Computed values

Calculations on a surface Hf atom (bonded to 6 O, and to F of the adsorbate; 1.2 Å below the adsorbate-free surface's top heavy atom) beside intact adsorbed hexafluorobutadiene on bare monoclinic HfO2(001) (coverage 0.95 per nm²) with HSE06 ΔSCF on r²SCAN+rVV10 geometries (remark: its lab check passed, but had no case like this; the surface is metastable, as it has a lower form; its calibration, in a metal, may not carry over; at best metastable, as a reacted form is lower; a bond of the surface opens; less sure for a transition metal in a compound) yield a binding energy E_b of the hafnium 4f7/2 level with respect to the vacuum level of the surface without adsorbates (calibrated to one measured line) of 22.39 eV.